Calculated properties

With ωB97M-V/SMD//B3LYP-D4, we obtain for the aqueous cleavage of the Zr-O bond of Zr(OH)F2-OZr(OH)3 (a cluster model of ZrO2) by F⁻ (3 further explicit waters, etchant at 1 mol/L, an alternative to the lowest path found, a path on which the metal first binds the new group) (remark: this method missed its lab check; the metal has fewer neighbors than in many solids, so may react far more easily than its film; the metal may hold too few waters; ωB97M-V's barriers on metals are below measured ones; forms with a further bridge, which can be much lower, were left out) a Gibbs free energy of activation ΔG‡ at 25 °C for the greatest climb from the reactants or any previously reached minimum of 63.5 kJ/mol.

Calculations on the aqueous-phase Si-H cleavage reaction between HF and the SiH(SiH3)2-H cluster representing silicon (extra explicit waters: 4, etchant: 1 M, mechanism: associative) with r²SCAN-D4/SMD//B3LYP-D4 (remark: this method missed its lab check) yield a Gibbs free energy of activation ΔG‡ at 25 °C for the greatest climb from the reactants or any previously reached minimum of 76.0 kJ/mol and a log10 of the Eyring rate constant per bond (s⁻¹) at 25 °C and 1 M etchant of -0.5.

Calculations on Si–Si bond scission by aqueous OH⁻ in SiF3-Si(SiH3)(GeH3)2 (SiGe cluster model) (extra explicit waters: 3, etchant: 1 M, mechanism: associative) with r²SCAN-D4/SMD//B3LYP-D4 (remark: this method missed its lab check) yield a Gibbs free energy of activation ΔG‡ at 25 °C for the greatest climb from the reactants or any previously reached minimum of 40.6 kJ/mol and a log10 of the Eyring rate constant per bond (s⁻¹) at 25 °C and 1 M etchant of 5.7.

Calculations on the wet-etch step in which aqueous HF2⁻ breaks the Si-H bond of the silicon model cluster SiH(SiH3)F-H (extra explicit waters: 3, etchant: 1 M, mechanism: associative) with r²SCAN-D4/SMD//B3LYP-D4 (remark: this method missed its lab check) yield a Gibbs free energy of activation ΔG‡ at 25 °C for the greatest climb from the reactants or any previously reached minimum of 39.1 kJ/mol and a log10 of the Eyring rate constant per bond (s⁻¹) at 25 °C and 1 M etchant of 5.9.

With LC-ωPBE-D3(BJ)/SMD//B3LYP-D4, we obtain for the oxidative attack of H2O2 on the Ge–Si bond of the Ge(SiH3)2(OH)–SiH3 cluster model of SiGe in water (3 further explicit waters, etchant at 1 mol/L, a second alternative to the lowest path found, multistep oxidation) (remark: this method missed its lab check; ωB97M-V's barriers for Ge and SiGe are far above those from measured etch rates) a Gibbs free energy of activation ΔG‡ at 25 °C for the greatest climb from the reactants or any previously reached minimum of 120.0 kJ/mol.

With r²SCAN-D4/SMD//B3LYP-D4, we obtain for the aqueous cleavage of the Si-O bond of Si(OH)2-O in the ring Si(OH)2O(SiH2O)2 (a cluster model of strained SiO2) by HF2⁻ with NH4⁺ (1 M pre-complexed etchant, +3 explicit H2O, associative route) (remark: this method missed its lab check) a Gibbs free energy of activation ΔG‡ at 25 °C for the greatest climb from the reactants or any previously reached minimum of 41.2 kJ/mol and a log10 of the Eyring rate constant per bond (s⁻¹) at 25 °C and 1 M preassociated etchant of 5.6.

Calculations on the Si-Si bond-breaking attack of OH⁻(aq) on the Si(SiH3)(OH)2-SiH3 cluster model of silicon (extra explicit waters: 2, etchant: 1 M, mechanism: associative) with ωB97M-V/C-PCM//B3LYP-D4 (remark: this method missed its lab check) yield a Gibbs free energy of activation ΔG‡ at 25 °C for the greatest climb from the reactants or any previously reached minimum of 44.3 kJ/mol and a log10 of the Eyring rate constant per bond (s⁻¹) at 25 °C and 1 M etchant of 5.0.

Calculations on the aqueous cleavage of the Si-N bond of SiF3-NHSiH3 (a cluster model of silicon nitride) by H3PO4 (1 further explicit water, etchant at 1 mol/L, an alternative to the lowest path found, associative path) with PBE0-D3(BJ)/SMD//B3LYP-D4 (remark: this method missed its lab check; ωB97M-V's Si-N barriers are far below those from measured etch rates) yield a Gibbs free energy of activation ΔG‡ at 25 °C for the greatest climb from the reactants or any previously reached minimum of 45.6 kJ/mol.

With LC-ωPBE-D3(BJ)/SMD//B3LYP-D4, we obtain for the splitting of the Si–O linkage of Si(NH2)3-OSiH3 (a molecular model of silicon oxynitride) by the H2F3⁻ anion in aqueous media (plus 3 explicit H2O, etchant conc. 1 M, proceeding associatively on a path other than the lowest found) (remark: this method missed its lab check) a Gibbs free energy of activation ΔG‡ at 25 °C for the greatest climb from the reactants or any previously reached minimum of 93.5 kJ/mol.

Calculations on the aqueous cleavage of the Si-O bond of Si(OH)3-OSO2OH (a cluster model of SiO2 in sulfuric acid) by water (helped by NH3) (3 further explicit waters, etchant at 1 mol/L, associative path) with ωB97M-V/SMD//B3LYP-D4 (remark: this method missed its lab check) yield a Gibbs free energy of activation ΔG‡ at 25 °C for the greatest climb from the reactants or any previously reached minimum of 34.0 kJ/mol and a log10 of the Eyring rate constant per bond (s⁻¹) at 25 °C and 1 M etchant of 6.8.

Calculations on the aqueous cleavage of the Si-H bond of SiH2(OH)-H by HF2⁻ (3 further explicit waters, etchant at 1 mol/L, associative path) with DLPNO-CCSD(T)/CBS//B3LYP-D4 plus ωB97M-V/SMD solvation (remark: this method missed its lab check) yield a Gibbs free energy of activation ΔG‡ at 25 °C for the greatest climb from the reactants or any previously reached minimum of 60.0 kJ/mol and a log10 of the Eyring rate constant per bond (s⁻¹) at 25 °C and 1 M etchant of 2.3.

With ωB97M-V/C-PCM//B3LYP-D4, we obtain for H2O2-mediated cleavage of the Zr–N bond in aqueous solution (O–O bond preserved, oxidised zirconium nitride surface modelled as a ZrF3-NH2 cluster) (with 3 extra explicit water molecules and 1 M etchant, route where the new group first attaches to the metal) (remark: this method missed its lab check; the metal has fewer neighbors than in many solids, so may react far more easily than its film; the metal may hold too few waters; ωB97M-V's barriers on metals are below measured ones) a Gibbs free energy of activation ΔG‡ at 25 °C for the greatest climb from the reactants or any previously reached minimum of 46.4 kJ/mol and a log10 of the Eyring rate constant per bond (s⁻¹) at 25 °C and 1 M etchant of 4.7.

Calculations on the aqueous cleavage of the Si-Ge bond of SiH2(OH)-GeH3 (a cluster model of SiGe) by water (helped by NH3) (3 further explicit waters, etchant at 1 mol/L, an alternative to the lowest path found, direct path with no adduct) with LC-ωPBE-D3(BJ)/SMD//B3LYP-D4 (remark: this method missed its lab check; ωB97M-V's barriers for Ge and SiGe are far above those from measured etch rates) yield a Gibbs free energy of activation ΔG‡ at 25 °C for the greatest climb from the reactants or any previously reached minimum of 52.7 kJ/mol.

Calculations on H3O⁺-assisted hydrolysis of Si(CH3)(OH)2–OH (a cluster mimicking low-k organosilica) at the Si–O bond in water (extra explicit waters: 3, etchant: 1 M, mechanism: associative) with PBE0-D3(BJ)/SMD//B3LYP-D4 (remark: this method missed its lab check; probably too high, as the hydronium must stay beside the bond) yield a Gibbs free energy of activation ΔG‡ at 25 °C for the greatest climb from the reactants or any previously reached minimum of 80.5 kJ/mol and a log10 of the Eyring rate constant per bond (s⁻¹) at 25 °C and 1 M etchant of -1.3.

With LC-ωPBE-D3(BJ)/SMD//B3LYP-D4, we obtain for aqueous OH⁻ etching of the Si–Si bond in Si(OH)3-SiH2BH3⁻, a cluster model of B-doped Si (plus 3 explicit H2O, etchant conc. 1 M, proceeding associatively on a path other than the lowest found) (remark: this method missed its lab check; continuum solvation is poor at so high a charge) a Gibbs free energy of activation ΔG‡ at 25 °C for the greatest climb from the reactants or any previously reached minimum of 102.4 kJ/mol.

With r²SCAN-D4/SMD//B3LYP-D4, we obtain for the Si(OSiH3)(OH)2-CH3 + H2SO5 reaction in water (Si–C bond oxidation, low-k OSG cluster model) (stepwise oxidation by 1 molar preassociated etchant with 3 added explicit waters) (remark: this method missed its lab check) a Gibbs free energy of activation ΔG‡ at 25 °C for the greatest climb from the reactants or any previously reached minimum of 94.7 kJ/mol and a log10 of the Eyring rate constant per bond (s⁻¹) at 25 °C and 1 M preassociated etchant of -3.8.